Computed values

| formula | space group | functional | remark | bulk elastic modulus [GPa] |
|---|---|---|---|---|
| CdMn3Te4 | P-3m1 | PET-OMat-S (machine-learned potential) | not the ground state | 37 |
| FeMnNi2PdPt3 | Amm2 | MACE-MPA-0 (machine-learned potential) | - | 199 |